First-principles data

compound & symmetry & system & functional & remark & result \\
\hline
TiPdGe & Pnma & -1% biaxial strain in the (100) plane & MACE-MPA-0 (machine-learned potential) & - & strain energy 2.353 meV/atom; mean in-plane normal stress in the tension-positive convention -2.438 GPa \\
tetragonal Ag5Au2 & I4/mmm, #139 & -1% equibiaxial strain in (100) & SevenNet-l3i5 (machine-learned potential) & - & strain energy 1.219 meV/atom; mean in-plane normal stress in the tension-positive convention -1.072 GPa \\
cubic Mg4SiGeO8 & F-43m, #216 & +1.5% (001) biaxial strain, out-of-plane dimension fixed & HSE & doubtful: two programs disagree under PBEsol & strain energy 5.412 meV/atom \\
tetragonal CuAl8 & I4/mmm, #139 & +2% equibiaxial strain in (001) & GGA-PBEsol & doubtful & strain energy 7.322 meV/atom \\
hexagonal YRu3Si2 & P6/mmm, #191 & -2% equibiaxial strain in (10-10) & PET-MAD-S 1.6 (machine-learned potential) & - & strain energy 13.65 meV/atom; mean in-plane normal stress in the tension-positive convention -6.901 GPa \\
rhombohedral Pd6Se & R-3m, #166 & +2% [1-100] uniaxial strain, lateral dimensions fixed & PET-OMat-S (machine-learned potential) & - & strain energy 3.619 meV/atom; uniaxial tensile stress (negative in compression) 3.535 GPa \\
orthorhombic-I ZrO2 & - & -0.8% equibiaxial strain in (001) & rigid-ion Morse (force field) & - & strain energy 2.318 meV/atom; mean in-plane normal stress in the tension-positive convention -4.095 GPa \\
tetragonal BaWO4 & - & -0.75% equibiaxial strain in (001) & PET-OMat-S (machine-learned potential) & - & strain energy 0.627 meV/atom; mean in-plane normal stress in the tension-positive convention -0.767 GPa \\
CaH2 & Fm-3m & -0.5% biaxial strain in the (001) plane & PET-MAD-S 1.6 (machine-learned potential) & - & strain energy 0.222 meV/atom; mean in-plane normal stress in the tension-positive convention -0.515 GPa \\
InSb-I & - & -0.8% equibiaxial strain in (110) & r²SCAN & - & strain energy 1.116 meV/atom; mean in-plane normal stress in the tension-positive convention -0.671 GPa \\
trigonal TiNb3CN3 & P3m1, #156 & +1.6% equibiaxial strain in (0001) & PET-OMAD-S (machine-learned potential) & - & strain energy 4.431 meV/atom; mean in-plane normal stress in the tension-positive convention 4.508 GPa \\
orthorhombic ordered Hf0.75Zr0.25O2 & Amm2, #38 & +3% equibiaxial strain in (001) & GGA-PBEsol & - & strain energy 34.45 meV/atom; mean in-plane normal stress in the tension-positive convention 16.01 GPa \\
Rb2Cu2TiS4 & P42/mcm & +1% biaxial strain in the (001) plane, other dimensions held & PET-OMat-S (machine-learned potential) & - & strain energy 1.299 meV/atom; mean in-plane normal stress in the tension-positive convention 0.862 GPa \\
β-CuCNS & R3m, #160 & -1% equibiaxial strain in (10-10) & WC & - & strain energy 1.410 meV/atom; mean in-plane normal stress in the tension-positive convention -1.330 GPa \\
alpha-Bi2SeO5 & - & +1.5% equibiaxial strain in (010) & r2SCAN+D3(BJ) & - & strain energy 2.051 meV/atom; mean in-plane normal stress in the tension-positive convention 1.367 GPa \\
tetragonal CaMn2P2 & I4/mmm, #139 & +1% equibiaxial strain in (001) & GGA-PBEsol & - & strain energy 2.400 meV/atom; mean in-plane normal stress in the tension-positive convention 2.398 GPa \\
monoclinic Ga2Al2NP3 & Cm, #8 & -1% equibiaxial strain in (100) & GFN1-xTB (tight binding) & - & strain energy 1.991 meV/atom; mean in-plane normal stress in the tension-positive convention -1.669 GPa \\
Ti3AlN & Pm-3m & +2.4% uniaxial strain along [001] & MACE-MPA-0 (machine-learned potential) & - & strain energy 4.714 meV/atom; uniaxial tensile stress (negative in compression) 4.431 GPa \\
TaNbSn4 & I422 & +3% biaxial strain in the (110) plane & SevenNet-l3i5 (machine-learned potential) & - & strain energy 18.89 meV/atom; mean in-plane normal stress in the tension-positive convention 4.157 GPa \\
Ruddlesden-Popper Sr2TiO4 & - & uniaxially strained by +4.5% along [110] & rigid-ion Morse (force field) & - & strain energy 14.47 meV/atom; uniaxial tensile stress (negative in compression) 7.114 GPa \\
FeCoPd6 & P4/mmm & -2.25% biaxial strain in the (001) plane & GGA-PBEsol & - & strain energy 10.07 meV/atom; mean in-plane normal stress in the tension-positive convention -5.555 GPa \\
cubic ordered Sc0.75In0.25N & Pm-3m, #221 & +2% (001) biaxial strain, out-of-plane dimension fixed & PET-OMat-S (machine-learned potential) & - & strain energy 12.31 meV/atom; mean in-plane normal stress in the tension-positive convention 7.832 GPa \\
monoclinic TiV3O8 & Pm, #6 & applied [100]–[010] shear of +3.6% & MACE-MPA-0 (machine-learned potential) & - & strain energy 1.253 meV/atom; shear component of the stress tensor 0.660 GPa \\
willemite-type Zn2GeO4 & - & -3% [0001] uniaxial strain, lateral dimensions fixed & GGA-PBEsol & - & strain energy 8.245 meV/atom; uniaxial tensile stress (negative in compression) -6.675 GPa \\
orthorhombic CsPbBr3 & - & uniaxially strained by -2% along [001] & GGA-PBEsol & - & strain energy 0.854 meV/atom; uniaxial tensile stress (negative in compression) -0.368 GPa \\
H3GaNF3 & Aem2 & +1.5% biaxial strain in the (010) plane & GGA-PBEsol & - & strain energy 0.485 meV/atom; mean in-plane normal stress in the tension-positive convention 1.101 GPa \\
BeHgZn2Se4 & R3m & +2% uniaxial strain along [0001] & PET-OMat-S+D3(BJ) (machine-learned potential) & - & strain energy 2.866 meV/atom; uniaxial tensile stress (negative in compression) 2.028 GPa \\
trigonal PtNiCu2Al6 & P3m1, #156 & -0.5% equibiaxial strain in (0001) & PET-OMat-S (machine-learned potential) & - & strain energy 0.607 meV/atom; mean in-plane normal stress in the tension-positive convention -1.314 GPa \\
TiNi5 & Cmmm & +1.5% biaxial strain in the (001) plane, other dimensions held & MEAM (force field) & - & strain energy 6.024 meV/atom; mean in-plane normal stress in the tension-positive convention 5.330 GPa \\
orthorhombic MoIr2Co & Ama2, #40 & +3% [100] uniaxial strain, lateral dimensions fixed & PET-OMat-S (machine-learned potential) & - & strain energy 19.08 meV/atom; uniaxial tensile stress (negative in compression) 14.30 GPa \\
tetragonal TaP & I4_1md, #109 & uniaxially strained by +2% along [001] & r2SCAN+rVV10 & - & strain energy 4.365 meV/atom; uniaxial tensile stress (negative in compression) 4.564 GPa \\
Hf4ZrTi3O4 & Cm & +0.8% biaxial strain in the (010) plane & MACE-MPA-0 (machine-learned potential) & - & strain energy 1.690 meV/atom; mean in-plane normal stress in the tension-positive convention 2.327 GPa \\